DFT results

## HgMgSeTe [#160], +4.5% shear strain between [11-20] and [0001]
PBE0@PBE results
calculated direct band gap: 1.640 eV

## Pd₂AuIn₂ [#156]
rev-vdW-DF2 results
density of states N(E) averaged over approximately EF ± 0.2 eV: 0.388 states/eV per atom

## lead titanate [#38], on the lattice of BaTiO3
PBEsol results
mh* (harmonic average over directions): 0.494 mₑ

## cesium selenide [#14]
PET-OMAD-S (machine-learned potential) results
ΔEf: -1.09 eV per atom

## AgLiTa₂S₆ [#65], at 3 GPa
r²SCAN results
calculated bandgap energy: 0.00 eV

## K2CdSiSe4 [I-4], +1% uniaxial strain along [110]
PBE results
E_strained − E_unstrained: -0.078 meV/atom
uniaxial stress (+ tensile, − compressive): -0.075 GPa

## GeSi₂O₆ [#5], -0.75% uniaxial strain along [001]
PBE results
lattice parameter a: 8.827 Å
b lattice parameter: 5.011 Å
unit cell dimension c: 5.533 Å
ρ: 3.051 g/cm3
mean nearest-neighbor separation: 1.644 Å
shortest center-to-vertex distance in the Ge coordination polyhedron: 1.752 Å

## hexagonal FeGe [P6/mmm], no spin
r²SCAN results
remark: doubtful
density of states N(E) averaged over approximately EF ± 0.4 eV: 1.454 states/eV per atom

## PdNiGe₂ [#31], -2.4% biaxial strain in the (010) plane, other dimensions held
LAK results
density of states N(E) averaged over approximately EF ± 0.2 eV: 0.267 states/eV per atom
E_strained − E_unstrained: 15.28 meV/atom
mean biaxial stress (tension positive): -7.100 GPa

## FeTeSe [#31], +0.75% uniaxial strain along [010]
PBEsol results
wavenumber of the lowest-lying optical phonon at the Brillouin zone centre (negative if imaginary): 122.3 cm^-1

## YInGa₂O₆ [#146]
PBE results
remark: doubtful
mh* (harmonic average over directions): 3.015 mₑ

## BaFe₂HfO₆ [#146]
MACE-MPA-0 (machine-learned potential) results
wavenumber of the lowest-lying optical phonon at the Brillouin zone centre (negative if imaginary): 105.4 cm^-1